We ran GGA-PBEsol on the (101) surface of tetragonal Fe2B in I4/mcm (6.4 Å film) and found that its net spin moment is 1.36 Bohr magnetons per atom.
When the (100) surface of Rb₂NiCl₅ in I4mm, tetragonal (slab thickness = 10.5 Å) is calculated with r²SCAN, the net spin moment is 0.12 Bohr magnetons per atom.